Computed values

1. MnBi2GeS6 (space group R3), neutral point defect V_S (2-fold site), 30-atom cell: AM05 (remark: not the ground state; doubtful: the cells may differ in a second way, such as a distortion that only some of them made, so their differences needn't come from the stated change) net spin magnetization integrated over the cell 13 μB, largest local spin magnetic moment μ_spin 4.105 μB
2. Mn2Fe9Co (space group P-6m2), Ru substituting for Fe (site 1 of 5), 3.7% Ru: r2SCAN meta-GGA (remark: not the ground state) mean density of states in a window of roughly ±0.4 eV centred on EF 0.952 states/eV per atom, DOS spin polarization near EF -64.46 %, net spin magnetization integrated over the cell 101.1 μB, largest local spin magnetic moment μ_spin 3.551 μB
3. NbCo2 (space group P63/mmc), (10-10) face, 8.2 Å film: DFT (PBEsol) net spin moment 0.08 Bohr magnetons per atom
4. LaZr2NbO8 (space group I-4), neutral Li interstitial, 24-atom cell, from the pure elements: TPSS (remark: doubtful: it includes the strain energy of another functional's geometry) ΔEf 0.29 eV